Crystal & Space group & System & Functional & Remark & Result \\
\hline
RuAl & Pm-3m & Pd on Al's site at the antiphase boundary on (112), with a shift of 1/2[11-1], after sliding sideways from the ideal structure & r2SCAN & not checked against measurements; may be too low, as whole planes slid & segregation energy (on the site nearest the fault plane, negative if bound) -1.231 eV \\
SiC & P63mc & Al on Si's site at the double Shockley stacking fault (6,2) on (0001), 4H polytype, Zhdanov numbers counted towards the Si face, charge -1 & r2SCAN (VASP) & not checked against measurements; uncertain by about 0.01 eV from the potential step across the fault & segregation energy (on the site nearest the fault plane, negative if bound, from the bulk's hexagonal site, from the side of the polar fault on which the guest's energy is lower) 0.212 eV; segregation energy (on the lowest site near the fault, negative if bound, from the bulk's hexagonal site, from the side of the polar fault on which the guest's energy is lower) 0.074 eV \\
AlAs & F$\bar{4}$3m & N_As at the (111) intrinsic stacking fault, charge state 0 & HSE06 on r2SCAN geometries & not checked against measurements & segregation energy (on the site nearest the fault plane, negative if bound) -0.008 eV; segregation energy (on the lowest site near the fault, negative if bound) -0.018 eV \\
TiSi$_2$ & Fddd & S substituting for Si at the (001) stacking fault, displacement vector 1/4[110], lattice parameters b < a < c & RPBE on r2SCAN geometries & not checked against measurements & segregation energy (on the site nearest the fault plane, negative if bound) -0.152 eV \\
arsenic substituting for a single nickel atom 0.7 Å beneath the nickel-terminated (100) surface of delta-Ni$_2$Si & - & lattice constants ordered b < a < c, arsenic displaced from the site upon relaxation & BEEF-vdW on rescaled rev-vdW-DF2 geometries & the same calculation in rev-vdW-DF2 missed its lab check on pure metals; reference state: a host atom moved far off its site & segregation energy (from the like site 3.8 Å deep, negative if this site is favored) -1.79 eV \\
one Sb atom filling a single Co vacancy 0.9 Å beneath the Co/Si-terminated (100) facet of CoSi & - & relaxed Sb position: off-site & rev-vdW-DF2 & this method missed its lab check on pure metals; reference state: metastable, as a structure with a displaced host atom lies over 1 eV lower & segregation energy (from the like site 4.3 Å deep, negative if this site is favored) -5.27 eV \\
Cu & Fm$\bar{3}$m & Se replacing Cu at the peak of the γ-surface path for a 1/6[11$\bar{2}$] displacement on (111) & r2SCAN & not checked against measurements & segregation energy (on the site nearest the fault plane, negative if bound) -0.188 eV; change in the fault energy per 1% of sites (estimated for a dilute random solution) -11.4 mJ/m² \\
Ru & P63/mmc & Mo on Ru's site at the coherent twin boundary on (10-11) & r2SCAN & not checked against measurements & segregation energy (on the tighter site in the fault plane, negative if bound) 0.110 eV; segregation energy (on the lowest site near the fault, negative if bound) -0.201 eV \\
BP & F-43m & Se on P's site at the coherent twin boundary on (111), a rotation twin, charge +1 & PBEsol on rescaled r2SCAN geometries (VASP) & not checked against measurements; uncertain by about 0.005 eV from the potential step across the fault & segregation energy (on the site nearest the fault plane, negative if bound, from the side of the polar fault on which the guest's energy is lower) 0.013 eV; segregation energy (on the lowest site near the fault, negative if bound, from the side of the polar fault on which the guest's energy is lower) -0.004 eV \\
Al$_3$Sc & Pm$\bar{3}$m & molybdenum on the aluminum sublattice at an SISF on (111), one half-crystal displaced by 1/3[$\bar{1}$$\bar{1}$2] relative to the other & PBEsol on r2SCAN geometries & not checked against measurements & segregation energy (on the site nearest the fault plane, negative if bound) -0.226 eV \\
AlN & F$\bar{4}$3m & Sn_N at the (111) intrinsic stacking fault, charge state -1 & HSE06 on r2SCAN geometries (VASP) & not checked against measurements; uncertain by about 0.02 eV from the potential step across the fault & segregation energy (on the site nearest the fault plane, negative if bound, from the side of the polar fault on which the guest's energy is lower) 0.620 eV; segregation energy (on the lowest site near the fault, negative if bound, from the side of the polar fault on which the guest's energy is lower) 0.160 eV \\
GaSb & F$\bar{4}$3m & C substituting for Ga at the (110) antiphase boundary, charge state +1 & PBEsol on rescaled r2SCAN geometries (VASP) & not checked against measurements; the reference site may not be converged & segregation energy (on the site nearest the fault plane, negative if bound) -0.503 eV \\
IrAl & Pm-3m & Pd on Ir's site at the antiphase boundary on (110), with a shift of 1/2[1-11], after sliding sideways from the ideal structure & PBEsol on r2SCAN geometries & not checked against measurements & segregation energy (on the site nearest the fault plane, negative if bound) -0.701 eV \\
GaAs & F$\bar{4}$3m & O_As at the (111) intrinsic stacking fault, charge state +1 & PBEsol on rescaled r2SCAN geometries (VASP) & not checked against measurements; uncertain by about 0.005 eV from the potential step across the fault & segregation energy (on the site nearest the fault plane, negative if bound, from the side of the polar fault on which the guest's energy is lower) -0.034 eV; segregation energy (on the lowest site near the fault, negative if bound, from the side of the polar fault on which the guest's energy is lower) -0.035 eV \\
ZnO & P6$_3$mc & Mn solute atom at an Zn lattice site near the I2 SF on (0001), charge state 0 & r2SCAN & not checked against measurements & segregation energy (on the site nearest the fault plane, negative if bound) -0.024 eV; change in the fault energy per 1% of sites (estimated for a dilute random solution) -0.3 mJ/m² \\
W & Im$\bar{3}$m & Ge replacing W at the peak of the γ-surface path for a 1/2[1$\bar{1}$1] displacement on (110) & PBEsol on r2SCAN geometries & not checked against measurements & segregation energy (on the site nearest the fault plane, negative if bound) -0.931 eV \\
MoSi$_2$ & I4/mmm & Al substituting for Si at the (110) stacking fault, one half-crystal displaced by 1/4[1$\bar{1}$1] relative to the other & PBEsol on r2SCAN geometries & not checked against measurements & segregation energy (on the site nearest the fault plane, negative if bound) -0.120 eV \\
Ir & Fm$\bar{3}$m & Ge solute atom at an Ir lattice site, coherent TB on (111), & r2SCAN & not checked against measurements & segregation energy (on the site nearest the fault plane, negative if bound) -0.106 eV \\
Mo & Im$\bar{3}$m & Au solute atom at an Mo lattice site, coherent TB on (112), & PBEsol on r2SCAN geometries & not checked against measurements & segregation energy (on the site nearest the fault plane, negative if bound) -0.469 eV; segregation energy (on the lowest site near the fault, negative if bound) -0.530 eV \\
Ag & Fm$\bar{3}$m & Se solute atom at an Ag lattice site, coherent TB on (111), & PBEsol on rescaled r2SCAN geometries (VASP) & not checked against measurements & segregation energy (on the site nearest the fault plane, negative if bound) -0.044 eV \\
Rh & Fm-3m & Al on Rh's site at the intrinsic stacking fault on (111) & r2SCAN & not checked against measurements & segregation energy (on the site nearest the fault plane, negative if bound) -0.157 eV \\
GaN & F$\bar{4}$3m & Te_N at the (111) intrinsic stacking fault, charge state +1 & r2SCAN & not checked against measurements & segregation energy (on the site nearest the fault plane, negative if bound, from the side of the polar fault on which the guest's energy is lower) 0.206 eV; segregation energy (on the lowest site near the fault, negative if bound, from the side of the polar fault on which the guest's energy is lower) -0.066 eV \\
Si substituting for one Ir atom at a depth of 0.6 Å in Si-terminated IrSi(011) & - & lattice constants ordered b < a < c, silicon displaced from the site upon relaxation & rev-vdW-DF2 & this method missed its lab check on pure metals; metastable, as the impurity lies lower away from the site; reference state: a whole plane shifted sideways, so it may depend on the slab's size & segregation energy (from the like site 3.5 Å deep, negative if this site is favored) -0.66 eV \\
InAs & F$\bar{4}$3m & Se solute atom at an As lattice site, coherent TB on (111),, rotation twin, q = +1 & PBEsol on r2SCAN geometries & not checked against measurements & segregation energy (on the site nearest the fault plane, negative if bound, from the side of the polar fault on which the guest's energy is lower) -0.016 eV \\
Hf & P6$_3$/mmc & Sb solute atom at an Hf lattice site near the I2 SF on (0001) & PBEsol on r2SCAN geometries & not checked against measurements & segregation energy (on the site nearest the fault plane, negative if bound) -0.503 eV \\
one aluminum atom incorporated on the silicon sublattice of ScSi at 0.4 Å below the scandium-terminated (010) face & - & axes c < a < b & RPBE on rescaled rev-vdW-DF2 geometries & the same calculation in rev-vdW-DF2 missed its lab check on pure metals; run without spin, though it may be magnetic; reference state: run without spin, though it may be magnetic & segregation energy (from the like site 5.4 Å deep, negative if this site is favored) -0.23 eV \\
InP & F-43m & Sb on In's site at the antiphase boundary on (110), after sliding sideways from the ideal structure, charge 0 & PBEsol on r2SCAN geometries & not checked against measurements; the reference site may not be converged & segregation energy (on the site nearest the fault plane, negative if bound) -0.410 eV \\
ZnSe & F$\bar{4}$3m & Al solute atom at an Zn lattice site, coherent TB on (111),, rotation twin, q = +1 & r2SCAN & not checked against measurements & segregation energy (on the site nearest the fault plane, negative if bound, from the side of the polar fault on which the guest's energy is lower) 0.006 eV; segregation energy (on the lowest site near the fault, negative if bound, from the side of the polar fault on which the guest's energy is lower) -0.009 eV \\
Ge & P6$_3$/mmc & interstitial H at the I3 (T2) stacking fault on (0001), charge state +1 & r2SCAN & not checked against measurements & segregation energy (on the lowest site in or beside the fault, negative if bound) -0.035 eV \\
Pt & Fm$\bar{3}$m & Te replacing Pt at the peak of the γ-surface path for a 1/6[11$\bar{2}$] displacement on (111) & PBEsol on r2SCAN geometries & not checked against measurements & segregation energy (on the site nearest the fault plane, negative if bound) -0.313 eV \\
NiAl & Pm-3m & Pd on Al's site at the antiphase boundary on (110), with a shift of 1/2[1-11], after sliding sideways from the ideal structure & PBEsol on r2SCAN geometries & not checked against measurements; the reference site may not be converged & segregation energy (on the site nearest the fault plane, negative if bound) -0.238 eV \\
TiN & Fm$\bar{3}$m & Hf substituting for Ti at the cation-centred (111) coherent twin boundary & r2SCAN & not checked against measurements & segregation energy (on the site nearest the fault plane, negative if bound) -0.263 eV; change in the fault energy per 1% of sites (estimated for a dilute random solution) -4.1 mJ/m² \\